First-principles data

DD-PBE0 on HSE06 geometries gives Pt on Ga's site in wurtzite GaN in P63mc (charge 0, spin 3/2, about C3v symmetry, nucleus: Ga with 4 N at 1.94 to 1.96 Å, 5.21 Å from the atom with the most spin) a quadrupole coupling eQVzz/h of ⁶⁹Ga of 3.36 MHz and a net spin on the atom (in its Voronoi cell) of 0.002 electrons.